{"formula": "In4NPAs2", "sg": "P1, No. 1", "case": "substitutional S on the N site (SN), 1 out of 4", "xc": "PBE", "substitutional energy [eV]": -2.31}